Calculated properties

- beta-silicon nitride(0001) slab in P63/m, 5.9 Å slab: PBEsol (remark: doubtful: it includes the strain energy of another functional's geometry) specific surface energy 2.8 J m-2; vs experiment: Si3N4 (phase not stated): mean surface energy = 1.8 J/m² (powder, clean, not oxidised)
- tetragonal MnCoAl2(110) slab in P4/mmm, 4.0 Å slab: PBEsol specific surface energy 2.3 J m-2
- tetragonal SrAl4(100) slab in I4/mmm, 8.8 Å slab: LDA (remark: doubtful: it includes the strain energy of another functional's geometry) specific surface energy 1.0 J m-2
- argutite (germanium dioxide), (100) facet, 4.4 Å slab: PET-MAD-S 1.6 (machine-learned potential) specific surface energy 1.1 J m-2
- tetragonal BaCu2As2(101) slab in I4/mmm, 7.9 Å slab: SevenNet-0 (machine-learned potential) specific surface energy 0.4 J m-2
- orthorhombic Co2NiSi6(100) slab in Immm, 5.7 Å slab: PBE specific surface energy 1.6 J m-2
- α-gallium oxide(0001) slab, 9.1 Å slab: MACE-MPA-0 (machine-learned potential) specific surface energy 1.0 J m-2
- orthorhombic IrPtGe2(100) slab in Pmn21, 7.4 Å slab: SevenNet-0 (machine-learned potential) specific surface energy 1.0 J m-2
- OsSbS in P21/c, (001) surface, 11.6 Å film: PET-OMat-S (machine-learned potential) specific surface energy 1.2 J m-2
- monoclinic HfWO4(001) slab in P21, 10.3 Å slab: PBEsol specific surface energy 2.3 J m-2
- orthorhombic Cd2HgSTe2(010) slab in Imm2, 4.5 Å slab: PBEsol specific surface energy 0.2 J m-2
- tetragonal ordered PbS0.5Se0.5(110) slab in P4/mmm, 9.2 Å slab: MACE-MPA-0 (machine-learned potential) specific surface energy 0.2 J m-2
- orthorhombic Ti3O5 (trititanium pentoxide) in Cmcm, (001) facet, 9.9 Å slab: PBE (remark: doubtful: it includes the strain energy of another functional's geometry) specific surface energy 1.0 J m-2
- orthorhombic PtNiGeSi(010) slab in Pmc21, 17.7 Å slab: PBE (remark: doubtful: it includes the strain energy of another functional's geometry) specific surface energy 1.7 J m-2
- orthorhombic CoAuSi2(100) slab in Pmn21, 5.2 Å slab: r²SCAN+rVV10 specific surface energy 1.7 J m-2
- L12 AlCu3(111) slab, 6.4 Å slab: EAM (force field) specific surface energy 1.4 J m-2
- AuCuSb in Pmm2, (010) surface, 10.5 Å film: PET-OMat-S (machine-learned potential) specific surface energy 0.6 J m-2
- monoclinic ordered Hf0.5Zr0.5Si(010) slab in P21/m, 7.6 Å slab: SevenNet-0 (machine-learned potential) specific surface energy 2.0 J m-2
- C54 titanium digermanide(010) slab, 10.7 Å slab: SevenNet-0 (machine-learned potential) specific surface energy 0.8 J m-2
- GaAlN2 in P3m1, (11-20) surface, 6.3 Å film: RPBE (remark: doubtful: it includes the strain energy of another functional's geometry) specific surface energy 1.8 J m-2
- tetragonal ordered Ga0.8Al0.2As(100) slab in I-4, 13.5 Å slab: PBEsol specific surface energy 1.1 J m-2
- CoAgIr in Imm2, (100) surface, 4.0 Å film: PBE (remark: doubtful: it includes the strain energy of another functional's geometry) specific surface energy 2.3 J m-2
- hexagonal Nb4C2PS(11-20) slab in P-6m2, 5.0 Å slab: r2SCAN (remark: doubtful: it includes the strain energy of another functional's geometry) specific surface energy 2.2 J m-2
- WNi4 in I4/m, (110) surface, 8.0 Å film: PET-OMat-S (machine-learned potential) specific surface energy 2.6 J m-2
- orthorhombic RbO(100) slab in Immm, 12.5 Å slab: MACE-MPA-0 (machine-learned potential) specific surface energy 0.4 J m-2
- Ru2GeSi in P21, (100) surface, 9.6 Å film: r2SCAN specific surface energy 1.9 J m-2
- L12 Fe3Pt in Pm-3m, (111) surface, 8.5 Å film: PBEsol specific surface energy 2.2 J m-2
- hexagonal BaS (barium sulfide) in P63/mmc, (11-20) facet, 10.9 Å slab: MACE-MPA-0 (machine-learned potential) specific surface energy 0.6 J m-2
- monoclinic TaWSi4(100) slab in C2/m, 16.0 Å slab: PBE (remark: doubtful: it includes the strain energy of another functional's geometry) specific surface energy 2.2 J m-2
- tetragonal silver(II) oxide(001) slab, 4.6 Å slab: LAK (remark: doubtful: it includes the strain energy of another functional's geometry) specific surface energy 1.0 J m-2
- BaAg2TiSe4 in I222, (010) surface, 3.7 Å film: PBE (remark: doubtful: it includes the strain energy of another functional's geometry) specific surface energy 0.2 J m-2
- rock-salt TiN in Fm-3m, (110) surface, 7.4 Å film: PBE (remark: doubtful: it includes the strain energy of another functional's geometry) specific surface energy 2.7 J m-2